DFT results

Calculations on the CuBSe2(101)/Cu3AsS4(010) interface with r2SCAN+rVV10 with HSE06 band edges yield a valence band offset ΔEv (positive if lower in Cu3AsS4) of 0.101 eV and a conduction band offset ΔEc (positive if lower in Cu3AsS4) of 1.48 eV.
Calculations on the GeSb2Te4(0001)/BaAgSb(0001) interface with r2SCAN+rVV10 with HSE06 band edges yield a valence band offset ΔEv (positive if lower in BaAgSb) of -0.955 eV and a conduction band offset ΔEc (positive if lower in BaAgSb) of -1.08 eV.
Calculations on the NaRhO2(10-14)/SiC2N4(100) interface with r2SCAN+rVV10 with HSE06 band edges yield a valence band offset ΔEv (positive if lower in SiC2N4) of 2.00 eV and a conduction band offset ΔEc (positive if lower in SiC2N4) of -0.317 eV.
Calculations on the AlSb(111)A/Bi2Te2Se(0001) interface, coincidence cell 2 with r2SCAN+rVV10 with HSE06 band edges yield a valence band offset ΔEv (positive if lower in Bi2Te2Se) of 1.02 eV and a conduction band offset ΔEc (positive if lower in Bi2Te2Se) of 2.28 eV.
With r2SCAN+rVV10 with HSE06 band edges, we obtain for the B6P(01-12)/Si(110) interface a valence band offset ΔEv (positive if lower in Si) of -1.54 eV and a conduction band offset ΔEc (positive if lower in Si) of 0.543 eV.
Calculations on the HfO2(011) (Pbca)/Rb2Se(111) interface with r2SCAN+rVV10 with HSE06 band edges yield a valence band offset ΔEv (positive if lower in Rb2Se) of -2.09 eV and a conduction band offset ΔEc (positive if lower in Rb2Se) of 1.29 eV.
Calculations on the AlP(100)/Ag2ZnSnS4(001) interface with r2SCAN+rVV10 with HSE06 band edges yield a valence band offset ΔEv (positive if lower in Ag2ZnSnS4) of 0.831 eV and a conduction band offset ΔEc (positive if lower in Ag2ZnSnS4) of 1.77 eV.
Calculations on the CoF2(110)/ZnTe(110) interface with r2SCAN+rVV10 with HSE06 band edges yield a valence band offset ΔEv (positive if lower in ZnTe) of -2.41 eV and a conduction band offset ΔEc (positive if lower in ZnTe) of 0.521 eV.
Calculations on Pm-3m RbHgF3(100) on Aea2 Si2CN4(100) with r2SCAN+rVV10 with HSE06 band edges yield a valence band offset ΔEv (positive if lower in Si2CN4) of -0.168 eV and a conduction band offset ΔEc (positive if lower in Si2CN4) of -3.71 eV.
With r2SCAN+rVV10 with HSE06 band edges, we obtain for P212121 KAs(001) on F-43m InSb(100) a valence band offset ΔEv (positive if lower in InSb) of -0.817 eV and a conduction band offset ΔEc (positive if lower in InSb) of 0.441 eV.
With r2SCAN+rVV10 with HSE06 band edges, we obtain for the Ba2ZnAs2(110)/CuGaSe2(101) interface a valence band offset ΔEv (positive if lower in CuGaSe2) of 1.10 eV and a conduction band offset ΔEc (positive if lower in CuGaSe2) of 0.849 eV.
Calculations on the ZnAl2O4(100)/ZnGa2Te4(100) interface with r2SCAN+rVV10 with HSE06 band edges yield a valence band offset ΔEv (positive if lower in ZnGa2Te4) of -3.73 eV and a conduction band offset ΔEc (positive if lower in ZnGa2Te4) of 0.769 eV.
With r2SCAN+rVV10 with HSE06 band edges, we obtain for the SrWO4(001)/Lu2WO6(100) interface a valence band offset ΔEv (positive if lower in Lu2WO6) of -0.505 eV and a conduction band offset ΔEc (positive if lower in Lu2WO6) of 0.702 eV.
With r2SCAN+rVV10 with HSE06 band edges, we obtain for the SiC(111)B (F-43m)/HfS2(0001) interface a valence band offset ΔEv (positive if lower in HfS2) of 0.609 eV and a conduction band offset ΔEc (positive if lower in HfS2) of 0.987 eV.
With r2SCAN+rVV10 with HSE06 band edges, we obtain for the AlInAs2(001) [zincblende (100)]/YCuO2(11-22) interface, coincidence cell 3 a valence band offset ΔEv (positive if lower in YCuO2) of 1.60 eV and a conduction band offset ΔEc (positive if lower in YCuO2) of -0.934 eV.
Calculations on the YCuO2(11-20)/cubic CdS(100) interface with r2SCAN+rVV10 with HSE06 band edges yield a valence band offset ΔEv (positive if lower in CdS) of 0.483 eV and a conduction band offset ΔEc (positive if lower in CdS) of 2.30 eV.
With r2SCAN+rVV10 with HSE06 band edges, we obtain for the Rb2S(111)/trigonal SiO2(10-10) interface a valence band offset ΔEv (positive if lower in SiO2) of 4.08 eV and a conduction band offset ΔEc (positive if lower in SiO2) of -0.827 eV.
Calculations on R-3 BaSnF6(10-10) on Immm Rb2PtS2(001) with r2SCAN+rVV10 with HSE06 band edges yield a valence band offset ΔEv (positive if lower in Rb2PtS2) of -7.08 eV and a conduction band offset ΔEc (positive if lower in Rb2PtS2) of -1.74 eV.
With r2SCAN+rVV10 with HSE06 band edges, we obtain for the Si3Ge(112) [diamond structure (110)]/KErTe2(10-14) interface (remark: 4f levels left out) a valence band offset ΔEv (positive if lower in KErTe2) of 0.331 eV and a conduction band offset ΔEc (positive if lower in KErTe2) of -0.491 eV.
With r2SCAN+rVV10 with HSE06 band edges, we obtain for the Cu2SiS3(010)/AlSb(110) interface a valence band offset ΔEv (positive if lower in AlSb) of -0.304 eV and a conduction band offset ΔEc (positive if lower in AlSb) of 0.648 eV.
With r2SCAN+rVV10 with HSE06 band edges, we obtain for the SnO(001)/Ga2AsP(112) [zincblende (110)] interface, coincidence cell 3 a valence band offset ΔEv (positive if lower in Ga2AsP) of 0.218 eV and a conduction band offset ΔEc (positive if lower in Ga2AsP) of -1.30 eV.
Calculations on Fm-3m BaS(100) on P21/c La2SiO5(010) with r2SCAN+rVV10 with HSE06 band edges yield a valence band offset ΔEv (positive if lower in La2SiO5) of 1.61 eV and a conduction band offset ΔEc (positive if lower in La2SiO5) of -1.57 eV.
With r2SCAN+rVV10 with HSE06 band edges, we obtain for the monoclinic Al2O3(100)/CoAsS(010) interface a valence band offset ΔEv (positive if lower in CoAsS) of -1.66 eV and a conduction band offset ΔEc (positive if lower in CoAsS) of 3.20 eV.
With r2SCAN+rVV10 with HSE06 band edges, we obtain for the RbYS2(11-20)/Si(111) interface, coincidence cell 3 a valence band offset ΔEv (positive if lower in Si) of -2.15 eV and a conduction band offset ΔEc (positive if lower in Si) of -0.0461 eV.